Within MACE-MPA-0 (machine-learned potential), cubic ordered Ge0.125Si0.875 in No. 215 (uniaxial strain ∥ [111]: +2%) is found to have a lowest optical phonon at the zone centre (negative if imaginary) of 130.8 cm⁻¹.
rhombohedral Mg2PI in No. 160 (lattice parameters set to Mg2AsI values) was studied in LDA (VWN), where its calculated band gap equals 0.87 eV.
trigonal ordered Sc0.5In0.5N in No. 156 (biaxially strained by -1.5% in the (0001) plane) was studied in B3LYP, where its calculated smallest direct gap equals 2.999 eV.
tetragonal magnesium orthotitanate (biaxially strained by -4.5% in the (001) plane, cell otherwise fixed) was studied in DFT-LDA, where its mean electron mass equals 2.10 m_e.